Computed values

Crystal  Space group  Case  Method  Remark  Formation energy [eV]
SnSi4  Cm  neutral O interstitial, 30-atom cell, Si-rich  vdW-DF-C09  doubtful: it includes the strain energy of another functional's geometry  -3.09